formula, space group, theory, computed band gap [eV]
Ba3V4O13, C2/c, HSE, 4.68